First-principles data

According to HSE06 ΔSCF on r2SCAN geometries, S on O's site next to S on O's site in monoclinic HfO2 (P21/c) (charge +2, on the O site with 3 Hf at 2.04 to 2.14 Å, atom: S with 1 S at 2.07 Å and 5 Hf at 2.42 to 3.32 Å, part of the defect) (remark: such values missed their lab check, which had only other elements) has a S 2p core-level binding energy shift relative to substitutional S on the O site in charge state 0 of 2.53 eV. At the BEEF-vdW on rescaled rev-vdW-DF2 geometries level, Ni substituted for one N atom 4.8 Å below the N-terminated ε-TaN(10-11) surface (remark: the same calculation in rev-vdW-DF2 missed its lab check on pure metals) shows a substitution energy (Ni taken from ferromagnetic solid Ni, N returned to gaseous NH3 minus 3/2 H2) of 5.37 eV. According to r2SCAN+rVV10//rev-vdW-DF2, gaseous Cd2(C7H14NS2)4 in the saturated vapor over solid Cd2(C7H14NS2)4 (C7H14NS2 has SMILES CC(C)N(C(=S)[S-])C(C)C) (molecular crystal, space group P21/c, 2 formula units per primitive cell) (remark: the same calculation in rev-vdW-DF2 missed its lab check on differences between like compounds; melting and decomposition are ignored) has a molar fraction at a saturation vapour pressure of 1 Torr of 8.3e-06. At the HSE06 + one-dimensional multiphonon theory level, N at the O position complexed with Sn at the Ga position in ZnGaInO4 (P2/m) (ordered cation arrangement, at the O site with 2 Ga and 2 Zn nearest neighbours, mean distance 2.03 Å, net magnetization 1 μB in charge state +1 and 0 μB in charge state 0, metastable structure in charge state 0) (remark: depends on where the coupling is taken; such values missed their lab check badly, and real capture can be far faster) shows a direct nonradiative multiphonon hole capture cross section at room temperature, initial charge state 0 of 4.7e-15 cm², a direct nonradiative multiphonon hole capture cross section at T = 150 K, initial charge state 0 of 4.6e-15 cm², a direct nonradiative multiphonon hole capture cross section at T = 450 K, initial charge state 0 of 5.3e-15 cm², a C_p (300 K, direct multiphonon capture, defect charge q = 0 before capture) of 3.9e-08 cm³/s and an E_a(σ_p) near 300 K, q = 0 before capture of 0.01 eV. At the PBEsol on r2SCAN+rVV10 geometries level, a shorted capacitor of polar (Pca21) Hf0.5Zr0.5O2 (111) between Ir(111) electrodes (6 cation planes thick, ordered alloy, fcc Ir strained to fit the film, abrupt single-domain model, polarization counted from cubic fluorite, polarized from bottom to top, with one O vacancy just under cation plane 3 from the bottom (by its place in the cubic fluorite), on a site that is threefold in the bulk, one per 45 Å², neutral cell) (remark: not checked against measurements; includes a local reversal of the film's polarization) shows an uncorrected E_form per vacancy with μ set by O2 at 0 K of 5.46 eV. According to r2SCAN+rVV10, a bilayer of GaSe-type In2SeTe (Te-In-In-Se from the bottom) on GaSe-type In2SeTe (Se-In-In-Te from the bottom) in AbbA AbbA stacking (registry given bottom first, anions in caps) (remark: not checked against measurements) has a ΔE vs. AbbA BccB stacking of 87.72 meV per unit cell and a perpendicular distance between facing atomic planes of neighbouring layers of 4.213 angstrom. At the r2SCAN+rVV10 level, a neutral Sb atom on Si's site in bromine-passivated silicon (001) surface with 2×1 periodicity (2.36 nm² simulation cell) shows an average Sb-host bond distance d_avg (surface atomic layer) of 2.65 angstrom, an average bond length between Sb in the second atomic layer and its host neighbors of 2.59 angstrom, a mean antimony–host bond length in the third atomic layer between the dimer rows of 2.58 angstrom, a mean bond length of Sb to its host neighbors in the third layer below a dimer row of 2.56 angstrom, a mean nearest-neighbour Sb–host distance in the fourth atomic layer, between dimer rows of 2.58 angstrom and an average Sb–host bond length, fourth atomic layer, beneath a dimer row of 2.54 angstrom. According to DFT-r2SCAN, a Zn atom (bonded to 4 O; 3.02 Å from the defect) at interstitial H (charge -1; as H on metal; nearest metals Zn at 1.6 Å, In at 1.9 Å, In at 2.3 Å, Zn at 3.0 Å and Zn at 3.5 Å) in amorphous phase of In-Ga-Zn-O with 3:1:1 cation stoichiometry (remark: such values missed their lab check; a learned potential made the glass; usually not the lowest form at this charge) has a C_Q(⁶⁷Zn) of -13.1 MHz and a η (EFG) of 0.46.